Within RPBE on rescaled r2SCAN geometries (VASP), Ir substituting for Al at the (111) coherent twin boundary in Al (aluminium) (Fm-3m) (remark: not checked against measurements) is found to have a segregation energy at the site closest to the fault plane (negative = bound) of 0.008 eV and a minimum segregation energy among sites near the fault, negative if attractive of -0.027 eV.

Within PBEsol on r2SCAN geometries, Ge on Rh's site at the antiphase boundary on (110) in RhAl (Pm-3m) (with a shift of 1/2[1-11], after sliding sideways from the ideal structure) (remark: not checked against measurements) is found to have a segregation energy at the site closest to the fault plane (negative = bound) of -1.363 eV.

Sc on Ga's site at the intrinsic stacking fault on (111) in GaN (F-43m) (charge 0) was studied in HSE06 on r2SCAN geometries (remark: not checked against measurements), where its segregation energy at the site closest to the fault plane (negative = bound) equals -0.089 eV.

the As_Si defect 3.0 Å beneath the Co/Si-terminated (100) surface of CoSi was studied in rev-vdW-DF2 (remark: this method missed its lab check on pure metals), where its E_seg (vs. equivalent site 4.4 Å deep, negative when this site is preferred) equals -0.10 eV.

Within r2SCAN (VASP), Sc substituting for Si at an intrinsic stacking fault (ISF) on (111) in SiC (carborundum) (F-43m) (net charge -1 e) (remark: not checked against measurements; uncertain by about 0.01 eV from the potential step across the fault) is found to have a dopant segregation energy at the site closest to the fault plane, taken from the side of the polar fault with the lower dopant energy, negative values meaning segregation is favored of -0.153 eV.

Magnesium on the titanium sublattice at the (001) stacking fault in TiSi2 (titanium disilicide) (Fddd) (1/4[110] translation, with b the shortest axis and c the longest) was studied in RPBE on r2SCAN geometries (remark: not checked against measurements), where its segregation energy at the site closest to the fault plane (negative = bound) equals -0.152 eV.

Within rev-vdW-DF2, substitutional W at the Si site 1.4 Å below the Si-terminated (011) surface of MnP-type RhSi (c > a > b cell setting) (remark: this method missed its lab check on pure metals; a whole plane shifted sideways, so it may depend on the slab's size; reference state: a whole plane shifted sideways, so it may depend on the slab's size) is found to have an E_seg (vs. equivalent site 4.2 Å deep, negative when this site is preferred) of -0.19 eV.

Within HSE06 on r2SCAN geometries (VASP), Bi on Sb's site at the antiphase boundary on (110) in GaSb (F-43m) (charge 0) (remark: not checked against measurements) is found to have a segregation energy at the site closest to the fault plane (negative = bound) of -0.068 eV.